According to r²SCAN+rVV10, Ba2N2S (C2/c) has an electrons per atom (filled shells, Ba 5p) of 6.0, a band centre from the valence band top (filled shells, Ba 5p) of -13.31 eV, an electrons per atom (filled shells, N 2p) of 3.6, a band centre from the valence band top (filled shells, N 2p) of -5.32 eV, an electrons per atom (filled shells, S 3p) of 5.3 and a band centre from the valence band top (filled shells, S 3p) of -2.46 eV. At the r²SCAN level, alpha-quartz germanium(IV) oxide (P3_121) shows an electrons per atom (filled shells, Ge 4s) of 0.5, a band centre from the valence band top (filled shells, Ge 4s) of -7.15 eV, an electrons per atom (filled shells, Ge 4p) of 0.9, a band centre from the valence band top (filled shells, Ge 4p) of -3.71 eV, an electrons per atom (filled shells, O 2p) of 5.0 and a band centre from the valence band top (filled shells, O 2p) of -1.90 eV. At the r²SCAN level, Mg4RuIrSn2 (P-6m2) shows an electrons per atom (filled shells, Sn 5p) of 3.3 and a band centre from the Fermi level (filled shells, Sn 5p) of -3.19 eV. At the r²SCAN level, Ca6N2Se3 (R-3c) shows an electrons per atom (filled shells, N 2p) of 4.9, a band centre from the valence band top (filled shells, N 2p) of -1.00 eV, an electrons per atom (filled shells, Se 4p) of 5.4 and a band centre from the valence band top (filled shells, Se 4p) of -2.75 eV. At the r²SCAN level, Ag3SF (C2/m) shows an electrons per atom (filled shells, Ag 4d) of 9.8, a band centre from the valence band top (filled shells, Ag 4d) of -3.61 eV, an electrons per atom (filled shells, S 3p) of 4.9, a band centre from the valence band top (filled shells, S 3p) of -3.61 eV, an electrons per atom (filled shells, F 2p) of 5.7 and a band centre from the valence band top (filled shells, F 2p) of -4.13 eV. At the r²SCAN+U level, Na2MnU2(C2O4)6·4H2O (P-1) shows an electrons per atom (filled shells, Mn 3d) of 5.1, a band centre from the valence band top (filled shells, Mn 3d) of -2.09 eV, an electrons per atom (filled shells, U 6d) of 1.4, a band centre from the valence band top (filled shells, U 6d) of -5.89 eV, an electrons per atom (filled shells, U 5f) of 2.6 and a band centre from the valence band top (filled shells, U 5f) of -0.89 eV. At the r²SCAN level, PbTa2V2O11 (R-3m) shows an electrons per atom (filled shells, V 3d) of 2.9, a band centre from the valence band top (filled shells, V 3d) of -3.02 eV, an electrons per atom (filled shells, O 2p) of 4.8 and a band centre from the valence band top (filled shells, O 2p) of -2.21 eV. At the r²SCAN level, Ca2Cu3Si (R-3m) shows an electrons per atom (filled shells, Cu 3d) of 9.8, a band centre from the Fermi level (filled shells, Cu 3d) of -3.21 eV, an electrons per atom (filled shells, Si 3p) of 3.7 and a band centre from the Fermi level (filled shells, Si 3p) of -3.11 eV.